DFT results

At the SevenNet-l3i5 (machine-learned potential) level, DyFeCo$_4$ (P$\bar{6}$m2, No. 187) (-0.5% (0001) biaxial strain) shows an energy relative to the unstrained structure of 0.415 meV per atom and an average in-plane stress (tensile positive) of -0.955 GPa. According to PBE, Al$_2$PAs (P$\bar{4}$m2, No. 115) (in the Ga$_2$PAs lattice) has a theoretical E$_g$^dir of 1.437 eV. According to r²SCAN, Hf$_3$CN$_2$ (C2/m, No. 12) (-1% (001) biaxial strain) has a longest Hf–neighbour distance in the first coordination sphere of 2.303 Å and a perpendicular strain ε$_⊥$ along the (001) normal of 0.470 %. According to PBEsol, RuCo8Ni (P3m1) has a theoretical band gap of 0.00 eV. At the PBEsol level, In$_7$N$_5$As$_2$ (R3m, No. 160) shows an atomic volume of 18.5 Å³ per atom. According to GW (G0W0 from PBE), CSi$_3$O$_8$ (Cmmm, No. 65) has a theoretical band gap of 4.15 eV. Experimentally, ZrO2 (phase not stated) has a band gap of 5.8 eV (gate oxide). According to r²SCAN, rutile-type ZrO$_2$ (-0.5% (001) biaxial strain) has a theoretical band gap of 4.22 eV. At the PBE level, La$_2$S$_2$Te (P$\bar{3}$m1, No. 164) shows an E$_{form}$ of -2.05 eV atom⁻¹.